Simulation summary

tetragonal RuSn$_2$ (space group I4/mcm, tetragonal)
functional: r²SCAN+rVV10
D(E) averaged from about 0.4 eV below to about 0.4 eV above E$_F$: 0.603 states/eV per atom

orthorhombic CoGa$_4$IrSc$_2$ (space group Amm2, orthorhombic), (010) surface plane, film thickness 8.1 Å
functional: BLYP
remark: doubtful: it includes the strain energy of another functional's geometry
E$_{surf}$: 1.15 J/m²

Mg2Zn3Se4Te (space group R3m), (11-20) surface, 8.2 Å film
functional: DFT (PBEsol)
ionisation energy: 5.79 eV

K2Sn3Te5 (space group C2/m), (010) surface, 9.0 Å film
functional: hybrid DFT (HSE06)
E$_{surf}$: 0.23 J/m²